According to perturbation theory (r²SCAN), Zr₁₀Rh₉CuSn₂Bi₈ (space group P4̄) (temperature: 900, bands: hse06, carriers: electrons, doping: 19) has an electronic permittivity, as AMSET was given it of 18.3.
At the perturbation theory (r²SCAN) level, GeAsTe₃ (space group R3̄) (temperature: 600, bands: hse06, carriers: holes, doping: 19) shows an electronic permittivity, as AMSET was given it of 20.2.
According to perturbation theory (r²SCAN), CuGaSnTe₄ (space group I4̄) (temperature: 600, bands: hse06, carriers: electrons, doping: 19) has an electronic permittivity, as AMSET was given it of 12.2.
At the perturbation theory (r²SCAN) level, Sn6Ge7Te10S3 (space group R3) (temperature: 300, bands: hse06, carriers: holes, doping: 19) shows an electronic permittivity, as AMSET was given it of 29.5.
At the perturbation theory (r²SCAN) level, LiNbO3-type ZnGeO₃ (space group R3c) (temperature: 300, bands: hse06, carriers: electrons, doping: 19) shows an electronic permittivity, as AMSET was given it of 4.3.
According to perturbation theory (r²SCAN), Ge2As3P (space group Pmm2) (temperature: 900, bands: hse06, carriers: holes, doping: 19) has an electronic permittivity, as AMSET was given it of 12.3.
According to perturbation theory (r²SCAN), CuAuAl2Te4 (space group I-4) (temperature: 300, bands: hse06, carriers: electrons, doping: 19) has an electronic permittivity, as AMSET was given it of 9.4.
According to perturbation theory (r²SCAN), Zn2GeAs2I2 (space group P-4m2) (temperature: 600, bands: hse06, carriers: electrons, doping: 19) has an electronic permittivity, as AMSET was given it of 7.5.